Computed values

B3LYP-D4/C-PCM with 12 explicit outer waters run on [NbF₆(H₂O)]⁻(aq), capped trigonal prismatic, singlet finished: mean bond length from Nb to F = 1.949 Å, mean bond length from Nb to water = 2.223 Å, number of hydrogen bonds donated to the outer waters = 2, number of hydrogen bonds accepted from the outer waters = 5